DFT results

At the r2SCAN meta-GGA level, the (100) surface of FeNiSi2 (space group P21) shows a surface energy of 1.7 J/m2.

According to r2SCAN+rVV10, the (210) surface of orthorhombic SiS2 (space group Ibam) has a surface energy of 0.1 J/m2.